Simulation summary

* yttrium nickel zinc silicide (Y<sub>2</sub>NiZnSi<sub>2</sub>) (Pmm2), at 7.5 GPa: r²SCAN+rVV10 D(E) averaged from about 0.2 eV below to about 0.2 eV above E<sub>F</sub> 0.566 states/eV per atom
* Sc3P2Se (Immm), on the lattice of Sc3As2Se: MACE-MPA-0 (machine-learned potential) lowest zone-center optical phonon frequency (negative if imaginary) 106.5 cm^-1